Simulation summary

fluorinated monoclinic HfO2(-111), with 18.3 F per nm², one impact of a neutral 35 eV Ar atom, incident along the normal, aimed at a point 0.1 Å from the middle of the widest gap between the top atoms, on a line that passes 1.73 Å from F 1.0 Å above the top and 1.85 Å from F 0.3 Å above the top, slab at 0 K by r2SCAN molecular dynamics (remark: not checked against measurements; one trajectory, not a mean) => number of the slab's bonds left broken (between the atoms that remain, after relaxing) 0.00
amorphous InGaZnO₄ cooled from the melt at 270 K/ps, mean spectrum of 8 random O atoms, quenched structure 2, no defects, broadening of 1 eV, energy axis shifted so the ZnO peak matches experiment by LAK with a full core hole on r2SCAN geometries (remark: such values missed their lab check; a learned potential made the glass) => E_onset (O K-edge, σ = 0.25 Mb) 531.70 eV, O K-edge XAS centroid (528–548 eV) 538.51 eV, energy of the 1st of 2 peaks in the oxygen K-edge X-ray absorption spectrum 534.3 eV, photon energy of O K-edge absorption peak 2 of 2 537.7 eV
Sc + Xe system (two neutral atoms in free space), spin treatment: unrestricted, state: lowest found by scalar-relativistic r2SCAN => ⟨S²⟩ at 0.25 Å 3.76, ⟨S²⟩ at 0.3 Å 1.76, ⟨S²⟩ at 0.35 Å 1.38, ⟨S²⟩ at 0.4 Å 0.75, ⟨S²⟩ at 0.45 Å 0.76, ⟨S²⟩ at 0.5 Å 0.76
Y-doped 180° (010) domain wall (Y on the Hf site) in the polar orthorhombic Pca2_1 phase of Hf₀.₅Zr₀.₅O₂, wall preserving the tetragonal pattern and polar-layer registry, alternating cation layers stacked along c, defect of charge -1 at (0, 0, 0) in the nonpolar parent cell, one per 53 Å² of wall by r2SCAN on r2SCAN+rVV10 geometries (remark: not checked against measurements; the wall is held partway through a step, so it depends on the defects' spacing; uncorrected for its images' field, which can attract the wall) => binding energy of the defect to the domain wall, positive for attraction 0.056 eV
wurtzite AlN with Mg on 8.33% of the cation sites and Zr on 8.33% of the cation sites, (0001) film at -2% biaxial strain, one quasi-random Al40Mg4Zr4N48 cell by r²SCAN (remark: not checked against measurements) => a lattice parameter 3.114 angstrom, c lattice parameter 5.084 angstrom
Nb [Im3̄m], freestanding 0.7 nm thick membrane with (110) surface orientation, made, at 300 K, for charge transport in the [001] direction in a slab of 3 atomic planes by r²SCAN (remark: not checked against measurements) => ballistic electrical conductance per unit width with a rigid -0.2 eV shift of the Fermi level 16.9 G₀/nm, ballistic electrical conductance per unit width with a rigid -0.1 eV shift of the Fermi level 16.1 G₀/nm, ballistic electrical conductance per unit width with a rigid +0.1 eV shift of the Fermi level 15.5 G₀/nm, ballistic electrical conductance per unit width with a rigid +0.2 eV shift of the Fermi level 15.1 G₀/nm
otherwise clean GaP(001) with the (2×4) mixed-dimer reconstruction, reaction H2(g) + CH3* → H* + CH4(g) (exchange with a surface group; the molecule's H atom bonds to the surface group's C atom, and the rest of the molecule stays on the surface) at a surface Ga atom, H adsorbed on a neighbouring P atom, 2.36 nm² slab cell by transition-state theory on ωB97M-V//r2SCAN+rVV10 (remark: not checked against measurements) => log rate (base 10, s⁻¹ per free site) with the gas at 1 Torr as the initial state, at 400 °C -9.3, log rate (base 10, s⁻¹ per free site) with the gas at 1 Torr as the initial state, at 550 °C -6.9, log rate (base 10, s⁻¹ per free site) with the gas at 1 Torr as the initial state, at 700 °C -5.2
Cl interstitial in 5:1:3 (In:Ga:Zn) amorphous In-Ga-Zn oxide, charge -1, as a chloride ion, with Cl bonded to Zn at 2.24 Å, Zn at 2.62 Å, In at 2.64 Å by r²SCAN (remark: a learned potential made the glass) => highest harmonic wavenumber of the defect with the host atoms frozen 282 cm-1, AIM charge q(Cl) of that atom -0.65 e
a-Al₂O₃ with a surface OH coverage of 7.2 per nm², reaction O-H* + Mo(NtBu)2(NMe2)2 → O-Mo(NtBu)2(NMe2)* + HNMe2 (Mo(NtBu)2(NMe2)2 = bis(tert-butylimido)bis(dimethylamido)molybdenum) at a full inhibitor layer of bis(dimethylamino)dimethylsilane (bound by SiMe2(NMe2)2 + H* → SiC4H12N* + C2H7N; 1.8 per nm²), 1.11 nm² supercell by r2SCAN+rVV10 (remark: an unconfirmed saddle; one patch of a glass that a learned potential made; the slab has a lower form) => transition-state H–N distance (reacting atoms) 1.31 angstrom, transition-state Mo–O distance (reacting atoms) 2.36 angstrom, transition-state O–H distance (reacting atoms) 1.17 angstrom, transition-state Mo–N distance (reacting atoms) 2.19 angstrom
GaN (wurtzite), Ca content 12.5% and Zr content 12.5% of cation sites, σ = 0, single SQS configuration, Ga₃₆Ca₆Zr₆N₄₈ by r2SCAN+rVV10 => effective coordination number of Ga 3.9, mean bond length around Ga 1.958 angstrom, effective coordination number of Zr 4.0, mean bond length around Zr 2.070 angstrom, effective coordination number of Ca 4.0, mean bond length around Ca 2.276 angstrom
reactant complex of the gas-phase addition Ta((CH3)3CN)(N(CH3)2)3 + N2H4 → Ta((CH3)3CNH)(N(CH3)2)3(NH2NH), singlet spin state by ωB97X-D3(BJ) => distance between the H and N atoms whose bond is broken in the reaction 1.01 angstrom, Mayer bond order for the hydrogen–nitrogen bond that undergoes cleavage in the reaction 0.95, Ta–N distance (bond formed in the reaction) 2.43 angstrom, Mayer bond order of the Ta–N bond formed in the reaction 0.34, H–N distance (bond formed in the reaction) 2.84 angstrom, Mayer bond order of the H–N bond formed in the reaction 0.00
reaction Al(Me-amd)Cl2* → AlCl2* + Me-amd* on Al-terminated RuAl(100), Me-amd: N,N'-dimethylacetamidinate by rev-vdW-DF2 (remark: this method puts whole depositions too far uphill) => reaction energy with each species adsorbed separately 0.41 eV
Pd on Se's site in free-standing monolayer 2H-MoSe2 by rev-vdW-DF2 (remark: not checked against measurements) => formation energy when neutral (from fcc Pd and solid Se) 2.44 eV
rocksalt-structured GaN with 8.33% of its cation sites taken by Li and 8.33% by Nb, σ = 0, single SQS configuration, Ga₄₀Li₄Nb₄N₄₈ by GGA-PBEsol (remark: not checked against measurements) => a lattice parameter 4.249 angstrom
MoO₂Cl₂ adsorbed on the hydroxylated bixbyite Y₂O₃ (111) surface (3.1 bridging OH nm⁻²), molecular adsorption, coverage 0.52 nm⁻² by r2SCAN+rVV10 (remark: at best metastable, as a reacted form is lower in r2SCAN+rVV10) => shortest O-Y bond length between adsorbate and surface 2.43 angstrom, shortest Mo-O bond length between adsorbate and surface 1.88 angstrom, min. d(H···Cl), H-bond with surface O-H as the donor 2.24 angstrom, maximum change in Mo–Cl bond length upon adsorption 0.167 angstrom, maximum change in Mo–O bond length upon adsorption 0.064 angstrom
amorphous Ga2O3, Ga atom (neighbours O at 1.84, 1.85, 1.89 and 1.91 Å; nearest metal Ga at 3.01 Å; 4.41 Å from the defect) at an O vacancy holding one H (charge 0; as H on metal; the missing O was bonded to 3 Ga; nearest metals Ga at 1.8 Å, Ga at 1.8 Å, Ga at 2.5 Å, Ga at 3.1 Å and Ga at 3.4 Å) by r²SCAN (remark: not checked against measurements; a learned potential made the glass; this method's Ga and In couplings were 30 to 70% too small in two measured radicals; the isotropic part lacks core polarization; this form is never the stable one in HSE06) => isotropic average Tr(A)/3 of the ⁶⁹Ga hyperfine tensor 96.0 MHz, ⁶⁹Ga principal HFCC (smallest in magnitude) 92.0 MHz, principal ⁶⁹Ga hyperfine coupling constant of intermediate magnitude 92.0 MHz, ⁶⁹Ga HFC tensor principal value of greatest magnitude 104 MHz
wurtzite GaN [P63mc], Si on Ga's site next to a vacancy of Ga, charge +1, spin 3/2, about C1 symmetry, nucleus: Si with 4 N at 1.71 to 1.81 Å, part of the defect, 5.15 Å from the atom with the most spin by HSE (remark: a state with opposed spins is lower; the ground state is unsure) => integrated spin magnetization in the atom's Voronoi volume 0.000 electrons, p-projected spin magnetization within the atom's PAW sphere -0.001 electrons, d-orbital spin population in the atom's PAW sphere 0.001 electrons
gas-phase dissociative electron attachment e⁻ + InMe(NEt2) → InMe⁻ + NEt2 by PBE0-D3(BJ)//ωB97X-D3(BJ) (remark: not checked against measurements) => reaction threshold energy from thermochemistry at 0 K 0.79 eV
polar orthorhombic Hf₀.₅Zr₀.₅O₂ with Ce substituting for 12.5% of the cations, zero external stress, one Hf₁₄Zr₁₄Ce₄O₆₄ SQS supercell, one domain, index 1 for the long axis and 3 for the polar axis, pointing along P relative to fluorite by r2SCAN+rVV10 (remark: not checked against measurements) => e33 -1.66 C/m², e31 -1.47 C/m², e32 -1.56 C/m², e15 -0.17 C/m², e24 0.68 C/m²
HF₂⁻-induced rupture of the Si–Si bond in the model SiGe cluster SiH₂(OH)-Si(SiH₃)₂GeH₃ in water, 1 M etchant, 3 more waters treated explicitly, associative channel, distinct from the lowest-lying path found by PBE0-D3(BJ)/SMD//B3LYP-D4 (remark: this method missed its lab check; rough, as a constrained structure stands in for a saddle) => ΔG‡ at 25 °C (maximum rise in G from the reactants or any prior minimum) 83.4 kJ/mol
gas-phase dissociative ionization e⁻ + NEtMe2 → CH2NMe2 + CH3⁺ + 2 e⁻, parent molecule: ethyldimethylamine by B2GP-PLYP-D3(BJ)//ωB97X-D3(BJ) (remark: this method's mean absolute error is over its lab check's limit) => reaction threshold energy from thermochemistry at 0 K 13.07 eV
AlN (wurtzite), Mg content 8.33% and Zr content 8.33% of cation sites, zero stress, one Al₄₀Mg₄Zr₄N₄₈ SQS supercell, best unconstrained minimum-energy path found for switching 48 f.u. by r2SCAN+rVV10 (remark: not checked against measurements) => ΔE_sw (switching barrier) 81.1 meV per formula unit
reaction CH₂C(O)CHC(C)O* + O* → CHC(O)CHC(C)O* + OH* on the Mo(111) surface by RPBE//rev-vdW-DF2 => activation barrier with respect to the separately adsorbed reactants 1.46 eV
amorphous In-Ga-Zn oxide (In:Ga:Zn = 2:1:1), O atom (neighbours Zn at 1.93 Å (which has 4 O), Zn at 1.95 Å (4 O), In at 2.14 Å (6 O), Ga at 2.16 Å (5 O); 3.12 Å from the defect) at an O vacancy (charge 0; the missing O was bonded to 1 Ga and 2 Zn; nearest metals Ga at 1.6 Å, Zn at 1.6 Å, Zn at 2.8 Å, Zn at 3.0 Å and Zn at 3.3 Å) by HSE06 on r2SCAN geometries (remark: such values missed their lab check; a learned potential made the glass) => C_Q (e²qQ/h) of ¹⁷O 1.91 MHz, quadrupolar asymmetry 0.84